First-principles data

GGA-PBE gives Br1 Cs1 I1 Tl1 (No. 123) (remark: without LO-TO splitting) a highest optical phonon frequency at Γ of 89 cm-1. PW91 gives zinc-blende aluminum monophosphide a volume per atom of 20.9 Å³ per atom. LDA gives gallium orthovanadate (GaVO4) (No. 65) (remark: doubtful: it includes the strain energy of another functional's geometry) a ΔH_f of -2.33 eV/atom. GGA-PBEsol predicts that NiAs-type molybdenum mononitride has a DOS within ~0.2 eV of E_F of 0.464 states/eV per atom. optB88-vdW predicts that MgCdTe2 (P3m1) has a calculated energy band gap of 1.27 eV. SevenNet-0 (machine-learned potential) gives B1 zinc monoxide a largest normal-mode wavenumber at the simulation cell's Brillouin-zone center of 502.6 cm-1. LDA gives ordered W0.75Mo0.25S0.5Te1.5 (No. 6) a DOS within ~0.4 eV of E_F of 0.313 states/eV per atom. rev-vdW-DF2 gives Mo1 Se1 Te1 (No. 187) (+2.4% biaxial strain in the (0001) plane) a perpendicular strain ε_⊥ along the (0001) normal of -1.196 %.